Simulation summary

According to PBEsol, BiAlS3 (R3c) (under 1.5 GPa pressure) has a computed smallest direct gap of 1.777 eV.
At the SevenNet-l3i5 (machine-learned potential) level, RuCo5Cu (P-6m2) ([0001]–[1-100] shear strain: +1.2%) shows an energy relative to the unstrained cell of 0.351 meV/atom and a shear stress of 0.807 GPa.
At the r2SCAN level, RbVRe2O8 (P-3m1) shows a largest spin moment on one atom of 2.300 μB.
According to PBEsol, RuNiAl2 (P4/mmm) (+1% biaxial strain in the (110) plane) has a strain normal to the (110) plane of -0.595 %.
According to MACE-MPA-0 (machine-learned potential), Ga3LuO6 (Cm) has a formation energy of -2.44 eV/atom.
At the PBE level, InAlO3 (Imma) ((010) in-plane biaxial strain of +2%) shows a longest distance from O to its first shell of neighbours of 2.092 Å and a strain normal to the (010) plane of -1.462 %.
According to PBEsol, Na3PS2Se2 (Cc) (P1 order) (remark: doubtful: the cells may differ in a second way, such as a distortion that only some of them made, so their differences needn't come from the stated change) has an energy relative to the Fmm2 order of 1.999 meV/atom.
At the PET-OMAD-S (machine-learned potential) level, LaIn3 (Pm-3m) (remark: without LO-TO splitting) shows a highest zone-center phonon frequency of 138 cm-1.
According to PBEsol, Ru4GeSi3 (R3) (remark: doubtful: it includes the strain energy of another functional's geometry) has a formation energy of -0.59 eV/atom.
At the rVV10 level, AlBN2 (Cm) shows a lattice constant a of 22.04 Å, a lattice constant b of 2.695 Å, a lattice constant c of 4.602 Å, a density of 3.199 g/cm³, a mean distance to the nearest neighbour of 1.631 Å and a β of the conventional cell of 91.38 °.
At the PBE level, SrAl2ZrO6 (Imm2) ((001) in-plane biaxial strain of -0.8%) shows an energy relative to the unstrained cell of 1.487 meV/atom and a mean in-plane stress, positive in tension of -2.502 GPa.
According to PET-MAD-S 1.6 (machine-learned potential), Ga2PF (R3m) (remark: doubtful: it includes the strain energy of another functional's geometry) has a formation energy of -1.06 eV/atom.